DFT results

| compound | space group | method | remark | spin contribution to the Ce magnetic moment [μB] |
|---|---|---|---|---|
| Tl₂CeP₂S₇ | P2₁/c | revPBE | it relaxed far from the starting structure | 0.98 |